Y2Ni3P4 (space group P-4m2, tetragonal)
functional: r²SCAN
C11: 261 GPa
C12: 74.4 GPa
C13: 92.5 GPa
C33: 240 GPa
C44: 107 GPa
C66: 75.3 GPa